Calculated properties

* amorphous InGaZnO4, Ga atom (bonded to 4 O; 2.57 Å from the defect) at an O vacancy (charge +2; the missing O was bonded to 2 In and 1 Ga; nearest metals Ga at 2.1 Å, In at 2.5 Å, In at 2.5 Å, Ga at 2.6 Å and Ga at 3.3 Å): r²SCAN (remark: such values missed their lab check; a learned potential made the glass) NQCC C_Q for Ga-71 12.9 MHz, asymmetry parameter η of the electric field gradient tensor 0.84
* amorphous InGaZnO_x (In/Ga/Zn molar ratio 1/2/1), Ga atom (bonded to 5 O at 1.84 to 2.09 Å), quenched, defect-free, sample ID 1: LAK on r²SCAN geometries (remark: such values missed their lab check; a learned potential made the glass) NQCC C_Q for Ga-71 -11.5 MHz
* amorphous In-Ga-Zn oxide (In:Ga:Zn = 4:2:3), Ga atom (with a share of the trapped electrons; neighbours O at 1.87, 1.90 and 1.97 Å; nearest metal In at 2.65 Å; 1.51 Å from the defect) at an O vacancy (charge 0; the missing O was bonded to 1 In and 2 Ga; nearest metals Ga at 1.5 Å, In at 1.7 Å, Ga at 2.9 Å, In at 3.0 Å and Zn at 3.2 Å): LAK on r²SCAN geometries (remark: such values missed their lab check; a learned potential made the glass) NQCC C_Q for Ga-71 24.4 MHz, asymmetry parameter η of the electric field gradient tensor 0.87
* amorphous InGaZnO_x (In/Ga/Zn molar ratio 1/3/2), Ga atom (bonded to 4 O; 3.40 Å from the defect) at an O vacancy holding one H (charge -1; as H on metal; the missing O was bonded to 2 Ga and 1 Zn; nearest metals Zn at 1.2 Å, Ga at 1.8 Å, Ga at 2.2 Å, Zn at 3.1 Å and Zn at 3.6 Å): HSE06 on r²SCAN geometries (remark: such values missed their lab check; a learned potential made the glass; metals trap two of the electrons, and in HSE06 such forms are almost never as stable as charge +1; includes a lasting rearrangement of the glass) NQCC C_Q for Ga-71 12.1 MHz
* amorphous GaZnO_x (Ga/Zn = 2/1), Ga atom (bonded to 5 O; to 4 O without the defect; 3.80 Å from the defect) at interstitial H (charge -1; as H on metal; nearest metals Ga at 1.7 Å, Ga at 1.8 Å, Ga at 3.2 Å, Ga at 3.3 Å and Ga at 3.6 Å): r²SCAN (remark: such values missed their lab check; a learned potential made the glass; usually not the lowest form at this charge; includes a lasting rearrangement of the glass) NQCC C_Q for Ga-71 23.2 MHz, asymmetry parameter η of the electric field gradient tensor 0.65
* amorphous InGaZnO_x (In/Ga/Zn molar ratio 2/1/1), Ga atom (neighbours O at 1.80, 1.83, 1.86 and 1.89 Å; nearest metal Ga at 3.13 Å; 2.51 Å from the defect) at interstitial H (charge +1; as a hydroxyl; nearest metals Ga at 2.5 Å, In at 2.7 Å, In at 3.0 Å, In at 3.3 Å and Zn at 3.5 Å): LAK on r²SCAN geometries (remark: such values missed their lab check; a learned potential made the glass) NQCC C_Q for Ga-71 20.9 MHz, asymmetry parameter η of the electric field gradient tensor 0.42
* non-crystalline Ga₂O₃, Ga atom (bonded to 4 O; 2.57 Å from the defect) at interstitial H (charge -1; as a hydroxyl; nearest metals Ga at 2.5 Å, Ga at 2.6 Å, Ga at 2.6 Å, Ga at 2.7 Å and Ga at 3.0 Å): r²SCAN (remark: such values missed their lab check; a learned potential made the glass; metals trap two of the electrons, and in HSE06 such forms are almost never as stable as charge +1) NQCC C_Q for Ga-71 16.9 MHz, asymmetry parameter η of the electric field gradient tensor 0.82
* amorphous InGaO_x (In/Ga = 2/1), Ga atom (bonded to 5 O; 3.31 Å from the defect) at an O vacancy (charge 0; the missing O was bonded to 3 In and 1 Ga; nearest metals In at 1.7 Å, In at 2.0 Å, Ga at 2.2 Å, In at 2.7 Å and Ga at 3.3 Å): r²SCAN (remark: such values missed their lab check; a learned potential made the glass; includes a lasting rearrangement of the glass; the sign means little, as η is near 1) NQCC C_Q for Ga-71 15.3 MHz, asymmetry parameter η of the electric field gradient tensor 0.92
* amorphous InGaO_x (In/Ga = 3/1), Ga atom (bonded to 4 O; 2.08 Å from the defect) at an O vacancy (charge +2; the missing O was bonded to 1 In and 2 Ga; nearest metals Ga at 2.0 Å, Ga at 2.1 Å, In at 2.2 Å, Ga at 3.2 Å and In at 3.2 Å): HSE06 on r²SCAN geometries (remark: such values missed their lab check; a learned potential made the glass) NQCC C_Q for Ga-71 -17.2 MHz
* amorphous InGaZnO_x (In/Ga/Zn molar ratio 1/1/2), Ga atom (with a share of the trapped electrons; neighbours O at 1.88, 1.90 and 1.91 Å; nearest metal Zn at 2.68 Å; 1.43 Å from the defect) at an O vacancy (charge 0; the missing O was bonded to 1 Ga and 3 Zn; nearest metals Ga at 1.4 Å, Zn at 1.7 Å, Zn at 2.0 Å, Zn at 2.2 Å and In at 2.9 Å): LAK on r²SCAN geometries (remark: such values missed their lab check; a learned potential made the glass) NQCC C_Q for Ga-71 11.6 MHz, asymmetry parameter η of the electric field gradient tensor 0.21
* amorphous In-Ga-Zn oxide (In:Ga:Zn = 1:3:6), Ga atom (bonded to 4 O at 1.83 to 1.90 Å), defect-free, quenched sample 4: r²SCAN (remark: such values missed their lab check; a learned potential made the glass) NQCC C_Q for Ga-71 17.6 MHz, asymmetry parameter η of the electric field gradient tensor 0.47
* amorphous In-Ga-Zn oxide (In:Ga:Zn = 2:3:1), Ga atom (bonded to 4 O at 1.78 to 1.87 Å), defect-free, quenched sample 1: r²SCAN (remark: such values missed their lab check; a learned potential made the glass) NQCC C_Q for Ga-71 -18.6 MHz, asymmetry parameter η of the electric field gradient tensor 0.17
* amorphous InGaO_x (In/Ga = 1/5), Ga atom (neighbours O at 1.83, 1.83, 1.90 and 1.93 Å; nearest metal Ga at 2.82 Å; 3.17 Å from the defect) at interstitial H (charge +1; as a hydroxyl; nearest metals Ga at 2.5 Å, Ga at 2.5 Å, Ga at 2.7 Å, Ga at 2.8 Å and Ga at 3.1 Å): r²SCAN (remark: such values missed their lab check; a learned potential made the glass) NQCC C_Q for Ga-71 22.7 MHz, asymmetry parameter η of the electric field gradient tensor 0.35
* amorphous InGaO_x (In/Ga = 1/1), Ga atom (bonded to 5 O at 1.85 to 2.00 Å), quenched, defect-free, sample ID 4: LAK on r²SCAN geometries (remark: such values missed their lab check; a learned potential made the glass) NQCC C_Q for Ga-71 -13.7 MHz
* amorphous InGaZnO_x (In/Ga/Zn molar ratio 2/2/1), Ga atom (bonded to 4 O at 1.81 to 1.89 Å), quenched, defect-free, sample ID 5: LAK on r²SCAN geometries (remark: such values missed their lab check; a learned potential made the glass) NQCC C_Q for Ga-71 6.9 MHz
* amorphous InGaO_x (In/Ga = 1/2), Ga atom (bonded to 4 O; 3.60 Å from the defect) at an O vacancy holding two H (charge 0; as two H on metals; the missing O was bonded to 4 Ga; nearest metals Ga at 1.6 Å, Ga at 2.1 Å, Ga at 2.3 Å, Ga at 2.3 Å and Ga at 3.2 Å): HSE06 on r²SCAN geometries (remark: such values missed their lab check; a learned potential made the glass) NQCC C_Q for Ga-71 16.5 MHz
* amorphous Ga-Zn oxide (Ga:Zn = 5:1), Ga atom (bonded to 4 O at 1.85 to 1.89 Å), defect-free, quenched sample 1: r²SCAN (remark: such values missed their lab check; a learned potential made the glass) NQCC C_Q for Ga-71 -13.9 MHz, asymmetry parameter η of the electric field gradient tensor 0.51
* amorphous GaZnO_x (Ga/Zn = 1/1), Ga atom (bonded to 4 O; 3.24 Å from the defect) at an O vacancy holding one H (charge +1; as H on metal; the missing O was bonded to 1 Ga and 3 Zn; nearest metals Zn at 1.7 Å, Zn at 1.8 Å, Zn at 2.6 Å, Ga at 3.2 Å and Ga at 3.2 Å): HSE06 on r²SCAN geometries (remark: such values missed their lab check; a learned potential made the glass; includes a lasting rearrangement of the glass) NQCC C_Q for Ga-71 19.6 MHz